DFT results

Calculations on a free-standing (001) film of 6 cation layers cut from tetragonal (P42/nmc) HfO2 (indexed on a 3.6 × 3.6 × 5.2 Å cell, with 2 H2O taken up on each face per 25 Å² cell) with LDA on r2SCAN+rVV10 geometries (remark: not checked against measurements; the film left that phase as it relaxed, and what it became depends on the search; sensitive to the arrangement of H) yield an absolute difference in E_vac between the top and bottom surfaces of 0.83 eV.